## triclinic As2Te3O11 (P-1)
r²SCAN+rVV10 shifted to the HSE06 gap results
refractive index at long wavelengths: 2.00
electronic permittivity: 4.00
refractive index at 589 nm: 2.05
birefringence at long wavelengths: 0.201
birefringence at 589 nm: 0.228
Abbe number: 27

## BiZnVO5 (P21/c)
r²SCAN shifted to the HSE06 gap results
refractive index at long wavelengths: 2.15
electronic permittivity: 4.62
refractive index at 589 nm: 2.22
birefringence at long wavelengths: 0.071
birefringence at 589 nm: 0.085
Abbe number: 21

## Li2CaMoCl8 (P-1)
r²SCAN+U+rVV10 shifted to the HSE06 gap results
refractive index at long wavelengths: 1.91
electronic permittivity: 3.66
refractive index at 589 nm: 2.08
birefringence at long wavelengths: 0.166
birefringence at 589 nm: 0.406
onset of direct absorption at 1 per μm: 1.74 eV

## rhombohedral TiCr2MnO6 (R3)
r²SCAN+U shifted to the HSE06 gap results
refractive index at long wavelengths: 2.31
electronic permittivity: 5.34
refractive index at 589 nm: 2.43
birefringence at long wavelengths: 0.040
birefringence at 589 nm: 0.039
Abbe number: 13

## rhombohedral MnNa2GeCl6 (R3)
r²SCAN+U shifted to the HSE06 gap results
refractive index at long wavelengths: 1.87
electronic permittivity: 3.51
refractive index at 589 nm: 1.93
birefringence at long wavelengths: 0.001
birefringence at 589 nm: 0.001
Abbe number: 21

## orthorhombic GaNdBaO4 (P212121)
r²SCAN shifted to the HSE06 gap results
refractive index at long wavelengths: 1.96
electronic permittivity: 3.82
refractive index at 589 nm: 1.99
birefringence at long wavelengths: 0.020
birefringence at 589 nm: 0.021
Abbe number: 42

## RaPbF6 (R-3)
r²SCAN shifted to the HSE06 gap results
refractive index at long wavelengths: 1.60
electronic permittivity: 2.56
refractive index at 589 nm: 1.62
birefringence at long wavelengths: 0.041
birefringence at 589 nm: 0.043
Abbe number: 51

## monoclinic AgGeO5As (C2/c)
r²SCAN shifted to the HSE06 gap results
refractive index at long wavelengths: 1.94
electronic permittivity: 3.75
refractive index at 589 nm: 1.98
birefringence at long wavelengths: 0.016
birefringence at 589 nm: 0.024
onset of direct absorption at 1 per μm: 3.11 eV

## trigonal PuAgRbBr6 (P-31c)
r²SCAN+rVV10 shifted to the HSE06 gap results
refractive index at long wavelengths: 1.92
electronic permittivity: 3.70
refractive index at 589 nm: 1.79
birefringence at long wavelengths: 0.145
birefringence at 589 nm: 0.127
onset of direct absorption at 1 per μm: 1.46 eV

## cubic ErNaRb2F6 (Fm-3m)
r²SCAN shifted to the HSE06 gap results
remark: 4f levels left out
refractive index at long wavelengths: 1.44
electronic permittivity: 2.06
refractive index at 589 nm: 1.44
Abbe number: 100
onset of direct absorption at 1 per μm: 9.01 eV
theoretical onset above band gap: 0.13 eV

## triclinic ReS2O9Cl (P-1)
r²SCAN+rVV10 shifted to the HSE06 gap results
refractive index at long wavelengths: 1.86
electronic permittivity: 3.46
refractive index at 589 nm: 1.91
birefringence at long wavelengths: 0.151
birefringence at 589 nm: 0.187
Abbe number: 21

## K4Er3InO8 (R-3m)
r²SCAN shifted to the HSE06 gap results
refractive index at long wavelengths: 1.82
electronic permittivity: 3.31
refractive index at 589 nm: 1.85
birefringence at long wavelengths: 0.071
birefringence at 589 nm: 0.078
Abbe number: 39

## PbGaBrCl4 (C2/m)
r²SCAN shifted to the HSE06 gap + SOC results
refractive index at long wavelengths: 1.84
electronic permittivity: 3.39
refractive index at 589 nm: 1.90
birefringence at long wavelengths: 0.091
birefringence at 589 nm: 0.105
Abbe number: 19

## orthorhombic ScAgSrTe3 (Cmcm)
r²SCAN+rVV10 shifted to the HSE06 gap results
refractive index at long wavelengths: 3.02
electronic permittivity: 9.12
refractive index at 589 nm: 3.76
birefringence at long wavelengths: 0.114
birefringence at 589 nm: 0.646
onset of direct absorption at 1 per μm: 1.38 eV

## tetragonal PaCs2IBr5 (I4mm)
r²SCAN+rVV10 shifted to the HSE06 gap results
refractive index at long wavelengths: 1.77
electronic permittivity: 3.14
refractive index at 589 nm: 1.80
birefringence at long wavelengths: 0.017
birefringence at 589 nm: 0.021
Abbe number: 37

## orthorhombic AlFeF5 (Immm)
r²SCAN+U shifted to the HSE06 gap results
refractive index at long wavelengths: 1.44
electronic permittivity: 2.06
refractive index at 589 nm: 1.44
birefringence at long wavelengths: 0.002
birefringence at 589 nm: 0.002
Abbe number: 91

## tetragonal UTl2O4 (I4/mmm)
r²SCAN shifted to the HSE06 gap results
refractive index at long wavelengths: 2.19
electronic permittivity: 4.81
refractive index at 589 nm: 2.27
birefringence at long wavelengths: 0.083
birefringence at 589 nm: 0.078
Abbe number: 22

## triclinic V2TiLiO6 (P1)
r²SCAN+U shifted to the HSE06 gap results
refractive index at long wavelengths: 2.43
electronic permittivity: 5.91
refractive index at 589 nm: 2.84
birefringence at long wavelengths: 0.157
birefringence at 589 nm: 0.285
onset of direct absorption at 1 per μm: 2.27 eV

## tetragonal Hg2Fr3Cl2F5 (I4/mmm)
r²SCAN+rVV10 shifted to the HSE06 gap results
refractive index at long wavelengths: 1.75
electronic permittivity: 3.07
refractive index at 589 nm: 1.78
birefringence at long wavelengths: 0.074
birefringence at 589 nm: 0.081
Abbe number: 32

## triclinic C8H6CrO4 (P-1)
r²SCAN+rVV10 shifted to the HSE06 gap results
refractive index at long wavelengths: 1.90
electronic permittivity: 3.61
refractive index at 589 nm: 1.97
birefringence at long wavelengths: 0.083
birefringence at 589 nm: 0.085
Abbe number: 18

## monoclinic CoO2 (C2/m)
r²SCAN+U+rVV10 shifted to the HSE06 gap results
refractive index at long wavelengths: 2.83
electronic permittivity: 8.02
refractive index at 589 nm: 3.17
birefringence at long wavelengths: 0.695
birefringence at 589 nm: 0.879
onset of direct absorption at 1 per μm: 2.84 eV

## AgMoSbO6 (P-31c)
r²SCAN shifted to the HSE06 gap results
refractive index at long wavelengths: 2.45
electronic permittivity: 6.01
refractive index at 589 nm: 2.96
birefringence at long wavelengths: 0.128
birefringence at 589 nm: 0.137
onset of direct absorption at 1 per μm: 1.73 eV

## monoclinic LuCs2P2S7 (C2)
r²SCAN+rVV10 shifted to the HSE06 gap results
refractive index at long wavelengths: 2.16
electronic permittivity: 4.65
refractive index at 589 nm: 2.24
birefringence at long wavelengths: 0.105
birefringence at 589 nm: 0.124
Abbe number: 20

## Sc(NO3)2(OH)·3H2O (P-1)
r²SCAN+rVV10 shifted to the HSE06 gap results
refractive index at long wavelengths: 1.60
electronic permittivity: 2.57
refractive index at 589 nm: 1.62
birefringence at long wavelengths: 0.268
birefringence at 589 nm: 0.286
Abbe number: 45
experiment: ScOH(NO3)2(H2O)3 (phase not stated): refractive index 1.564 (at 589 nm, middle principal value)